| Crystal | Symmetry | Case | Functional | Remark | Result | experiment |
|---|---|---|---|---|---|---|
| H6KMgY | P3m1, no. 156 | - | rSCAN | doubtful: it includes the strain energy of another functional's geometry | formation energy per atom -0.35 eV per atom | - |
| MgS3Zn2 | P3m1, no. 156 | - | LDA | - | cell parameter a 3.800 angstrom; c 9.371 angstrom; mass density 3.560 g/cm3; mean nearest-neighbour (NN) spacing 2.307 angstrom; minimum first-shell coordination distance d_min of Zn 2.288 angstrom; longest Zn–neighbour distance in the first coordination sphere 2.316 angstrom | - |
| GaInSTe | Pm, no. 6 | +1.6% (001) biaxial strain | AM05 | doubtful: the k-points may have missed a band edge, or a crossing of bands | me* 0.36 m_0 | - |
| Cd3CoSe2S2 | Amm2 | spins alternating (001) planes | PBE | - | cell parameter a 4.176 angstrom; lattice parameter b 8.328 angstrom; c 11.81 angstrom; mass density 4.997 g/cm3; mean nearest-neighbour (NN) spacing 2.473 angstrom | - |
| eta-Cu2In | - | - | optB88-vdW | - | volume 15.6 Å³ per atom | - |
| MgZnSSe | P3m1 | -1% biaxial strain in the (0001) plane | PBE | - | εzz (z normal to the (0001) plane) 0.689 % | - |
| anti-La2O3-type Mg3Sb2 | - | - | r²SCAN | - | cell parameter a 4.568 angstrom; c 7.244 angstrom; mass density 4.014 g/cm3; mean nearest-neighbour (NN) spacing 2.879 angstrom; minimum first-shell coordination distance d_min of Sb 2.819 angstrom; longest Sb–neighbour distance in the first coordination sphere 3.115 angstrom | a = 4.582, c = 7.243 Å (La2O3 type, alpha form), density = 4.088 g/cm³ (α) |
| CoFe7 | P2/m, no. 10 | -3% axial strain in the [010] direction | PBEsol | - | cell parameter a 2.437 angstrom; lattice parameter b 3.831 angstrom; c 9.275 angstrom; mass density 8.651 g/cm3; mean nearest-neighbour (NN) spacing 2.383 angstrom; minimum first-shell coordination distance d_min of Co 2.383 angstrom | - |
| ordered W0.5Mo0.5N | Pmm2, no. 25 | +3% (001) biaxial strain | PBEsol | - | volume 10.4 Å³ per atom | - |
| CrMoN2 | P3m1, no. 156 | - | PET-OMat-S (machine-learned potential) | without LO-TO splitting | maximum zone-center phonon frequency (no LO-TO splitting) 623 cm^-1 | - |
| elpasolite AlF6NaRb2 | Fm-3m, no. 225 | - | HSE06 | - | calculated band gap 9.34 eV | - |
| AlB7N8 | P-6m2, no. 187 | 6 GPa | r2SCAN+D3(BJ) | - | calculated smallest direct gap 2.628 eV | - |
| IMnSbSe2 | C2/m, no. 12 | collinear AFM, moments changing sign from one (001) plane to the next | PBE | - | largest local spin magnetic moment μ_spin 4.267 μ_B; total energy relative to the ferromagnetically initialized calculation -36.46 meV per Mn atom | - |
| AsBrCdZn | R3m, no. 160 | - | PBEsol+D3 | doubtful | second-order elastic constant C11 73.13 GPa; second-order elastic constant C12 80.43 GPa; second-order elastic constant C13 18.93 GPa; second-order elastic constant C33 39.02 GPa; second-order elastic constant C44 6.22 GPa | - |
| Se3TaTeW | P3m1, no. 156 | -0.8% axial strain in the [11-20] direction | PBE+D3(BJ) | - | DOS within ~0.2 eV of EF 0.662 states/eV per atom; strain energy per atom 0.712 meV/atom; σ_uniaxial (tensile > 0) -0.925 GPa | - |
| Ge5Si | P3m1, no. 156 | +1% (0001) biaxial strain | RPBE | doubtful: the gap is so narrow that the bands may be crossed or inverted | calculated band gap 0.13 eV | - |
| O6RuSr2Ti | P4/mmm, no. 123 | - | MACE-MPA-0 (machine-learned potential) | - | volume 12.5 Å³ per atom | - |
| GeO8SiSn2 | Cmmm, no. 65 | +2.4% axial strain in the [001] direction | MACE-MPA-0 (machine-learned potential) | - | volume 10.7 Å³ per atom | - |
| S2SeSn3 | P2/m, no. 10 | - | PBEsol | - | formation energy per atom -0.45 eV per atom | - |
| N3NbZr2 | Immm, no. 71 | - | PBE | - | formation energy per atom -1.51 eV per atom | - |
| As3Ga4In3Sb4 | R3m, no. 160 | +1.5% axial strain in the [0001] direction | MACE-MPA-0+D3(BJ) (machine-learned potential) | - | volume 28.9 Å³ per atom | - |
| CrLi3O4Rb2 | Ibam, no. 72 | - | PBE+U | - | largest local spin magnetic moment μ_spin 2.830 μ_B | - |
| ordered Sn0.5Si0.5O2 | P-3m1, no. 164 | - | PBEsol+U | - | hole effective mass (harmonic mean over directions) 2.096 m_0 | - |
| MoP3TaW | Cm, no. 8 | - | PET-MAD-S 1.6 (machine-learned potential) | - | incompressibility 202 GPa | - |